rutile tin dioxide (#136), Rh_{Sn}, charge +1, spin 1, about D2h symmetry, nucleus: Sn with 6 O at 2.05 to 2.13 Å, 3.73 Å from the atom with the most spin, mean of 4 alike
functional: DD-PBE0 on HSE06 geometries
remark: the isotropic part lacks core polarization
isotropic ¹¹⁹Sn hyperfine coupling a: 13.6 MHz
axial ¹¹⁹Sn hyperfine coupling b (A∥ = a + 2b): 0.40 MHz

monoclinic zirconia, (Nb_{Zr}–Hf_{Zr}) defect complex, charge -1, spin 1, about C1 symmetry, nucleus: O with 2 Zr at 2.14 to 2.23 Å, 1 Hf at 2.19 Å and 1 Nb at 2.23 Å, 2.23 Å from the atom with the most spin
functional: r2SCAN on HSE06 geometries
remark: in a test radical the isotropic part was over 25% off the all-electron value
isotropic ¹⁷O hyperfine coupling a: -1.54 MHz
axial ¹⁷O hyperfine coupling b (A∥ = a + 2b): -1.64 MHz

GaN(0001) with every outermost Ga singly capped (NH2:NH3 = 3:1), following NH2 → Cl ligand exchange at 5.7 nm⁻², simulation cell with a 1.05 nm² cross-section parallel to the surface
functional: rev-vdW-DF2//r2SCAN+rVV10
remark: the polar slab has an unscreened field
shift of the vacuum level from the unmodified surface (against the potential deep in the slab): 1.26 eV

bare Pd(111), Cl atom (in Cl3Si; bonded to Si, and to Pd of the surface) of reacted SiCl4 (split into Cl3Si (on Pd) and Cl (on Pd)), coverage 0.95 per nm²
functional: r2SCAN ΔSCF on r2SCAN+rVV10 geometries
remark: not checked against measurements; other products may be lower
core-level Cl 2p3/2 binding-energy shift (relative to Cl bonded to Si in gaseous SiCl4, after adding the adsorbate-free surface's work function): -3.21 eV
initial-state part of the Cl 2p3/2 shift (relative to Cl bonded to Si in gaseous SiCl4, after adding the adsorbate-free surface's work function): -0.09 eV
final-state (screening) part of the Cl 2p3/2 shift (relative to Cl bonded to Si in gaseous SiCl4, after adding the adsorbate-free surface's work function): -3.12 eV

beta-silicon nitride (#176), (H_{i}–Mg_{Si}) defect complex, net magnetization 1 μB (q = -2), 0 μB (q = -3)
functional: hybrid DFT (HSE06)
remark: one charge is never the lowest (negative U); it has rearranged away from the named sites; the pair isn't bound at some charges; one vibration describes it poorly; from an extrapolated curve; such barriers missed their lab check, and real ones can be far lower
classical capture barrier from the configuration-coordinate curves (hole capture at charge -3): 1.37 eV

amorphous InGaZnO4 of low density (5.24 g/cm³), O atom (neighbours Ga at 1.88 Å (which has 4 O), Ga at 1.96 Å (3 O), Zn at 2.02 Å (4 O), Zn at 2.20 Å (4 O); 3.05 Å from the defect) at an O vacancy holding one H (charge 0; as H on metal; the missing O was bonded to 2 Ga and 1 Zn; nearest metals Zn at 1.6 Å, Ga at 1.9 Å, Ga at 2.7 Å, Zn at 2.8 Å and Zn at 3.6 Å)
functional: HSE06 on r2SCAN geometries
remark: not checked against measurements; a learned potential made the glass; this form is never the stable one in HSE06
isotropic ¹⁷O hyperfine coupling: -68.4 MHz
principal ¹⁷O hyperfine value (smallest in size): -58.0 MHz
principal ¹⁷O hyperfine value (middle in size): -58.3 MHz
principal ¹⁷O hyperfine value (largest in size): -88.8 MHz

Ru(0001), with a full layer of H in fcc hollows, surface Ru atom (bonded to 4 H and 9 Ru; 0.1 Å above the adsorbate-free surface's top heavy atom) beside intact adsorbed CF, coverage 0.99 per nm²
functional: RPBE ΔSCF on r2SCAN+rVV10 geometries
remark: its lab check passed, but had no case like this; at best metastable, as a reacted form is lower; a bond of the surface opens
core-level Ru 3d5/2 binding energy (from the Fermi level, calibrated to one measured line): 279.94 eV
core-level Ru 3d5/2 binding-energy shift (relative to the substrate's own line): -0.06 eV

monoclinic hafnium oxide, (Ti_{Hf}–N_{O}) defect complex, charge 0, spin 1/2, on the O site with 3 Hf at a mean 2.08 Å, about C1 symmetry, nucleus: O with 3 Hf at 2.13 to 2.22 Å and 1 Ti at 2.29 Å, 2.89 Å from the atom with the most spin
functional: PBEsol on HSE06 geometries
remark: this charge is never the stable one
isotropic ¹⁷O hyperfine coupling a: -6.25 MHz
axial ¹⁷O hyperfine coupling b (A∥ = a + 2b): -3.57 MHz
quadrupole coupling eQVzz/h of ¹⁷O: -1.35 MHz
net spin on the atom (in its Voronoi cell): 0.023 electrons

rutile germanium dioxide (#136), (V_{O}–V_{O}) defect complex, charge +1, spin 1/2, about C2h symmetry, nucleus: O with 3 Ge at 1.87 to 1.88 Å, 4.36 Å from the atom with the most spin, mean of 4 alike
functional: DD-PBE0 on HSE06 geometries
isotropic ¹⁷O hyperfine coupling a: -5.05 MHz
axial ¹⁷O hyperfine coupling b (A∥ = a + 2b): -0.75 MHz
quadrupole coupling eQVzz/h of ¹⁷O: 7.91 MHz
net spin on the atom (in its Voronoi cell): 0.004 electrons

gas-phase conversion of MoF5 to Mo(CH3O)F4 via protonolysis by CH3OH with release of HF
functional: ωB97M-V//ωB97X-D3(BJ)
remark: this method missed its lab check on activation energies
activation enthalpy at 298 K (from separated reactants, doublet path): -23.7 kJ/mol

α-quartz silica, (Li_{i}–Ge_{Si}) defect complex, charge 0, spin 1/2, about C1 symmetry, nucleus: Si with 4 O at 1.61 to 1.63 Å, 3.3 Å from the atom with the most spin
functional: DD-PBE0 on HSE06 geometries
remark: this charge is never the stable one; the isotropic part lacks core polarization
isotropic ²⁹Si hyperfine coupling a: -8.72 MHz
axial ²⁹Si hyperfine coupling b (A∥ = a + 2b): -0.59 MHz

AuAl2 (Fm-3m), Ti on Al's site
functional: DFT (r2SCAN)
remark: not checked against measurements
solution energy (against bulk Ti and bulk Al): 0.49 eV

surface reaction CH3CH2I_ads → CH2CH2I_ads + H_ads on Mo(110) with 1.7 × 10¹⁴ cm⁻² of preadsorbed C6H6, 1.75 nm² of surface per periodic cell
functional: r2SCAN+rVV10//rev-vdW-DF2
remark: the same calculation in rev-vdW-DF2 missed its lab check on clean surfaces' barriers; the saddle is mainly another motion than the bond's breaking; a reactant or product has no intact minimum; further bonds break past the saddle; the top lies below the separated reactants or products
activation barrier from the adsorbed reactant: -0.02 eV

Zr on Ta's site in amorphous Ta50N32O18, mean over sites
functional: RPBE on r2SCAN geometries
remark: not checked against measurements; a learned potential made the glass
substitution energy (against bulk Zr and bulk Ta): -0.67 eV

hexagonal lanthanum oxide (#164), Ni_{La}, charge +1, spin 2, about Cs symmetry, nucleus: Ni with 4 O at 1.86 to 1.93 Å, part of the defect and with the most spin
functional: hybrid DFT (HSE06)
remark: transition-metal guests' couplings missed their lab check; a lower, rearranged state exists; much of the isotropic part may be the PAW potential's error; the orbital term is left out, and may be large
isotropic ⁶¹Ni hyperfine coupling a: 44.9 MHz

As-dimer-terminated GaAs(100)-(2×2) with one H per dimer, etch step *Ga + *AsH + HCl(g) + H2O(g) → *Ga-Cl + *AsH-H + H2O(g) (HCl splitting its H-Cl bond over Ga and AsH, with H2O as the proton's relay), simulation cell with a 1.28 nm² cross-section parallel to the surface
functional: HSE06-D3(BJ)//r2SCAN+rVV10
remark: not checked against measurements
co-adsorption energy of both molecules before reaction (negative if bound): -0.79 eV
reaction energy (from the separated reactants to the separated products): -0.57 eV
reaction energy (from the separated reactants to the adsorbed products, before desorption): -0.91 eV
desorption energy of the gaseous product: 0.34 eV